Formula	System	Theory	Remark	log10(equilibrium coverage) of the molecularly adsorbed species at 250 °C, as a fraction of sites and with reactions neglected
a-Al2O3 slab with 7.2 surface OH per nm²	bis(ethylbenzene)molybdenum adsorbed on a full inhibitor layer of ethanol (bound by EtOH + OH* → C2H5O* + H2O; 5.4 per nm²), less one molecule per cell,, 1.11 nm² supercell, gas pressure 10 Pa	transition-state theory on HSE06-D3(BJ)//r2SCAN+rVV10	not checked against measurements; crowded by its periodic images; one patch of a glass that a learned potential made; the slab has a lower form; with estimated vibrations	-5.8